all-amorphous HfO2-on-InGaZnO4 stack, O atom (bonded to 1 Ga at 1.79 Å, 1 Zn at 1.95 Å and 1 In at 2.23 Å; 2.7 Å from the defect's centre; 5.0 Å into the amorphous InGaZnO4 from the interface) at an O vacancy (charge +2; 6.3 Å into the amorphous InGaZnO4 from the interface) in a stack by HSE06 hybrid DFT (remark: one small model of the interface; includes a wider rearrangement of the stack; atoms move off their sites) → IAO atomic charge of oxygen in the electronic ground state -0.92 e
SiO2 on Si(001) under 1.5% biaxial compression, O atom (bonded to 2 Si at 1.65 to 1.68 Å with an angle of 137°; 2.9 Å from the defect's centre; 0.5 Å into the Si from the interface) at a Si vacancy (charge 0; 2.1 Å into the Si from the interface) in a stack by HSE06 hybrid DFT (remark: one small model of the interface) → IAO atomic charge of oxygen in the electronic ground state -0.88 e